## Sr3Mg2Ag4 (C2/m, monoclinic)
DFT (r2SCAN) results
intraband plasma frequency: 4.28 eV
square root of the mean-square Fermi velocity: 6.04 ×10⁵ m/s
product of electrical resistivity ρ and carrier mean free path λ: 17.5 ×10⁻¹⁶ Ω m²
minimum unscreened plasma frequency: 3.05 eV
max. plasma freq.: 5.03 eV
ρλ along the most favorable axis: 13.3 ×10⁻¹⁶ Ω m²

## Zr6CoSi2 (P-62m)
DFT (r2SCAN) results
intraband plasma frequency: 3.41 eV
square root of the mean-square Fermi velocity: 2.65 ×10⁵ m/s
product of electrical resistivity ρ and carrier mean free path λ: 11.8 ×10⁻¹⁶ Ω m²
minimum unscreened plasma frequency: 2.61 eV
max. plasma freq.: 4.60 eV
ρλ along the most favorable axis: 6.69 ×10⁻¹⁶ Ω m²